Formula	Space group	Case	Theory	Remark	Highest zone-center phonon [cm⁻¹]
Sn2PbSi5	Cm	-	PET-MAD-S 1.6 (machine-learned potential)	without LO-TO splitting	479
GaTa<sub>4</sub>Si	I422	-	MACE-MPA-0 (machine-learned potential)	without LO-TO splitting	316
B19 IrW	-	biaxially strained by -2.25% in the (010) plane	HSE12+SOC	without LO-TO splitting	215
V2Al3	C2/m	-	r2SCAN meta-GGA	without LO-TO splitting	378